Calculated properties

[rev-vdW-DF2] MoHfCN (I-4m2) (remark: doubtful: it includes the strain energy of another functional's geometry): ΔH_f = -0.9 eV/atom
[PBEsol] tantalum niobium phosphide (TaNb2P3) (I4/mmm): cell volume per atom = 16 A^3/atom